Computed values

Crystal, System, Theory, Remark, Result
Ti at the Σ13 (320)[001] symmetric tilt grain boundary in fcc Cu, "substituting for Cu, 4.34 solute atoms per nm²", DFT (r2SCAN), -, "shortest Ti-Cu distance 2.68 Å; Bader charge of the Ti solute 1.44 e; expansion normal to the boundary, relative to the clean one 0.13 Å"
Ti substituting for Cu at the (211) twin boundary in θ-CuAl2, solute coverage of 1.36 nm⁻², DFT (r2SCAN), "may include another fault beside the boundary; a lower, rearranged form isn't counted", "shortest Ti-Cu distance 2.43 Å; shortest Ti-Al distance 2.55 Å; expansion normal to the boundary, relative to the clean one 0.04 Å"